Calculated properties

Stillinger-Weber (force field) run on ZnHg3S2Te2 [P3m1] finished: C44 = 18.50 GPa, Γ-point frequency of the computational cell's topmost phonon branch = 396.2 cm⁻¹